First-principles data

Q: What does WC give for the (100) face of Ag2Pd5Sc (space group I4/mmm, no. 139) (film 6.0 angstroms in thickness)?
A: The work function is 4.44 eV.

Task: estimate the DFT (r2SCAN) result for the (100) face of In2Au3Pd (space group C2/m, no. 12) (film 11.9 angstroms in thickness).
Answer: work function 4.44 eV

Q: What does mBEEF give for the (110) face of Al3Sc2La (space group P4/mmm, no. 123) (film 7.3 angstroms in thickness)?
A: The work function is 3.66 eV.

Task: estimate the DFT (PBEsol) result for the (100) face of RhNbBaAs2 (space group I-4m2, no. 119) (film 10.2 angstroms in thickness).
Answer: work function 3.85 eV

Q: What does optB88-vdW give for the (100) face of Co3Mo (space group Pmmn, no. 59) (film 8.0 angstroms in thickness)?
A: The work function is 4.92 eV.

Task: estimate the r2SCAN+rVV10 result for the (100) surface of BaMnPF (space group P4/nmm) (3.9 Å film).
Answer: work function 2.78 eV

Task: estimate the r2SCAN+SOC result for the (110) surface of RuPdGa2 (space group Fm-3m) (8.5 Å film).
Answer: work function 4.82 eV

Q: What does DFT (PBEsol) give for the (100) face of TiZr5C6 (space group C2/m, no. 12) (film 6.9 angstroms in thickness)?
A: The work function is 3.73 eV.

Q: What does hybrid DFT (HSE06) give for the (11-20) face of CuAgSr (space group P-6m2, no. 187) (film 11.2 angstroms in thickness)?
A: The work function is 3.00 eV.

Task: estimate the DFT (LDA) result for the (110) face of Al4ZnNi (space group I41/amd, no. 141) (film 4.1 angstroms in thickness).
Answer: work function 4.42 eV

Task: estimate the r2SCAN+SOC result for the (101) face of Ga2V6C (space group I4/mmm, no. 139) (film 8.8 angstroms in thickness).
Answer: work function 4.31 eV

Task: estimate the DFT (LDA) result for the (110) surface of Zr3Fe2Cu (space group P4/mmm) (6.6 Å film).
Answer: work function 4.27 eV

Task: estimate the hybrid DFT (HSE06) result for a (110)-oriented slab of InAg2Y (approx. thickness 10 Å, Cd instead of the outermost Ag).
Answer: work function 4.05 eV

Q: What does HSEsol give for a (10-10)-oriented slab of Ag6CaSr2 (approximately 7 Å in thickness, {11-20}-oriented with respect to the parent hexagonal axes) (remark: doubtful: the k-mesh, or the interpolation on it, may be too coarse)?
A: The work function is 3.39 eV.

Q: What does DFT (PBEsol) give for the (001) surface of CrCo (space group Pmma) (12.9 Å film)?
A: The work function is 4.37 eV.

Q: What does hybrid DFT (HSE06) give for a (010)-oriented slab of In3Rh2Ir (~13 Å slab cut parallel to {110} of the cubic parent structure, with Tl occupying the outermost In sites)?
A: The work function is 4.53 eV.